{"formula": "MgHfF6", "sg": "Fm-3m", "xc": "r2SCAN", "mass per unit volume [g cm⁻³]": 4.18, "energy relative to competing phases [meV/atom]": -10, "cohesive energy (E_coh) [eV/atom]": 5.66}